DFT-LDA gives wurtzite GaN with Gd on 8.33% of the cation sites ((0001) film at -3% biaxial strain, one quasi-random Ga44Gd4N48 cell, single domain) (remark: the same calculation in r2SCAN+rVV10 missed its lab check) an effective thin-film piezoelectric coefficient d33,f (substrate-clamped, along the surface normal) of 1.38 pm/V.
r2SCAN+rVV10 predicts that wurtzite AlN alloyed with Ca and Hf at 8.33% and 8.33% of the cation sites, respectively ((0001) film at -1% biaxial strain, one quasi-random Al40Ca4Hf4N48 cell, single domain) (remark: this method missed its lab check) has an effective thin-film piezoelectric coefficient d33,f (substrate-clamped, along the surface normal) of 4.75 pm/V.
r2SCAN meta-GGA gives the polar Pca2₁ phase of HfO₂ with 6.25 cat.% Ce ((001) film at +3% biaxial strain, one quasi-random Hf30Ce2O64 cell, single domain, axis 1 the long one and 3 along the polarization as counted from fluorite) (remark: not checked against measurements) an effective thin-film piezoelectric coefficient d33,f (substrate-clamped, along the surface normal) of -9.84 pm/V.
DFT-LDA gives HfO₂:Ba (Pca2₁, 3.12% cation-site substitution, 1.56% of O sites vacant for charge balance) ((111) film at 0% biaxial strain, one quasi-random Hf31BaO63 cell, single domain, axis 1 the long one and 3 along the polarization as counted from fluorite) (remark: not checked against measurements) an effective thin-film piezoelectric coefficient d33,f (substrate-clamped, along the surface normal) of -1.92 pm/V.
DFT-LDA gives Lu-substituted wurtzite GaN (16.7% cation-site substitution) ((0001) film at -3% biaxial strain, one quasi-random Ga40Lu8N48 cell, single domain) (remark: the same calculation in r2SCAN+rVV10 missed its lab check) an effective thin-film piezoelectric coefficient d33,f (substrate-clamped, along the surface normal) of 1.64 pm/V.
r2SCAN+rVV10 predicts that B-substituted wurtzite AlN (8.33% cation-site substitution) ((0001) film at 0% biaxial strain, one quasi-random Al44B4N48 cell, single domain) (remark: this method missed its lab check) has an effective thin-film piezoelectric coefficient d33,f (substrate-clamped, along the surface normal) of 3.51 pm/V.
DFT-LDA gives In-substituted wurtzite AlN (16.7% cation-site substitution) ((0001) film at 0% biaxial strain, one quasi-random Al40In8N48 cell, single domain) (remark: the same calculation in r2SCAN+rVV10 missed its lab check) an effective thin-film piezoelectric coefficient d33,f (substrate-clamped, along the surface normal) of 4.10 pm/V.
r2SCAN+rVV10 predicts that wurtzite-type Al₀.₇₅Sc₀.₂₅N substituted with magnesium on 18.8% of the cation sites and compensating nitrogen vacancies on 6.25% of the nitrogen sites (stress-free, one quasi-random Al27Sc12Mg9N45 cell, single domain) (remark: this method missed its lab check) has a piezoelectric strain coefficient d33,f of a laterally clamped film, along c of 48.68 pm/V.
r2SCAN+rVV10 gives wurtzite AlN with Y on 33.3% of the cation sites ((0001) film at -2% biaxial strain, one quasi-random Al32Y16N48 cell, single domain) (remark: this method missed its lab check) an effective thin-film piezoelectric coefficient d33,f (substrate-clamped, along the surface normal) of 6.40 pm/V.
DFT-LDA predicts that B-substituted wurtzite Al₀.₆₇Sc₀.₃₃N (16.7% cation-site substitution) ((0001) film at +2% biaxial strain, one quasi-random Al24Sc16B8N48 cell, single domain) (remark: the same calculation in r2SCAN+rVV10 missed its lab check) has an effective thin-film piezoelectric coefficient d33,f (substrate-clamped, along the surface normal) of 20.22 pm/V.
DFT-LDA predicts that Mg-substituted wurtzite ZnO (66.7% cation-site substitution) ((0001) film at 0% biaxial strain, one quasi-random Mg32Zn16O48 cell, single domain) (remark: the same calculation in r2SCAN+rVV10 missed its lab check) has an effective thin-film piezoelectric coefficient d33,f (substrate-clamped, along the surface normal) of 10.23 pm/V.
r2SCAN+rVV10 gives ZrO₂:Sr (Pca2₁, 3.12% cation-site substitution, 1.56% of O sites vacant for charge balance) ((001) film at -2% biaxial strain, one quasi-random Zr31SrO63 cell, single domain, axis 1 the long one and 3 along the polarization as counted from fluorite) (remark: not checked against measurements; functionals disagree widely) an effective thin-film piezoelectric coefficient d33,f (substrate-clamped, along the surface normal) of -2.74 pm/V.